First-principles data

[HSE06-D3(BJ) on r²SCAN+rVV10 geometries] antiparallel bilayer of GaSe-type InS on SnSe2 in AbC CbbC stacking, stacking written from the bottom layer up, anion sites capitalized, lattice mismatch fully accommodated by strain (remark: not checked against measurements; sensitive to the layer spacing, which this method didn't relax): energy relative to AbC AccA stacking = 120.92 meV per unit cell
[r²SCAN+rVV10] an antiparallel bilayer of GaSe-type InS on ZrSe2 with its upper layer shifted 7/12 of the cell's long diagonal from AbC CbbC stacking, sites lettered from the bottom, anions in capitals, strained to a common lattice, AbC AccA is at 1/3 (remark: not checked against measurements): energy relative to AbC AccA stacking = 18.78 meV per unit cell, vertical separation between the closest atomic planes of neighboring layers = 3.186 Å, potential step (top vacuum minus bottom vacuum) = -30.9 mV
[DFT-LDA] bilayer of GaSe-type GaInS2 (S-In-Ga-S from the bottom) on ZrS2 in AbC CbbC stacking, stacking written from the bottom layer up, anion sites capitalized, lattice mismatch fully accommodated by strain (remark: not checked against measurements): energy relative to AbC AccA stacking = 61.53 meV per unit cell, vertical separation between the closest atomic planes of neighboring layers = 3.412 Å, potential step (top vacuum minus bottom vacuum) = 555.6 mV